{"compound": "InBiAsSb(112̄0) slab", "space_group": "R3m, No. 160", "system": "6.2-Å-thick slab", "method": "r²SCAN", "remark": "doubtful", "density of states within about 0.2 eV of the Fermi level [states/eV per atom]": 0.498}